Computed values

FrCmSe2 (R-3m) by r2SCAN+rVV10 => average Bader volume of Fr 41.1 Å3, average Bader volume of Cm 21.0 Å3, average Bader volume of Se 37.2 Å3
Hf2Ru5B2Sb (P4/mbm) by r2SCAN => average Bader volume of Hf 12.4 Å3, average Bader volume of Ru 16.1 Å3, average Bader volume of B 7.8 Å3, average Bader volume of Sb 16.3 Å3
Cs3Sn4Br12 (Im-3m) by r2SCAN+rVV10 => average Bader volume of Cs 41.6 Å3, average Bader volume of Sn 20.8 Å3, average Bader volume of Br 40.0 Å3
C12H24CdN10O10 (P-1) by r2SCAN+rVV10 => average Bader volume of Cd 14.7 Å3, average Bader volume of C 6.9 Å3, average Bader volume of O 17.7 Å3, average Bader volume of N 12.3 Å3, average Bader volume of H 3.8 Å3
GaGeO3 (P-31m) by r2SCAN => average Bader volume of Ga 6.7 Å3, average Bader volume of Ge 12.1 Å3, average Bader volume of O 14.2 Å3
Gd2SnS5 (Pbam) by r2SCAN => average Bader volume of Gd 16.3 Å3, average Bader volume of Sn 14.6 Å3, average Bader volume of S 24.5 Å3
Sr7Y6SeF30 (R-3) by r2SCAN => average Bader volume of Sr 15.9 Å3, average Bader volume of Y 11.6 Å3, average Bader volume of Se 26.1 Å3, average Bader volume of F 12.9 Å3
YNb2O6 (C2/m) by r2SCAN => average Bader volume of Y 12.9 Å3, average Bader volume of Nb 10.1 Å3, average Bader volume of O 14.9 Å3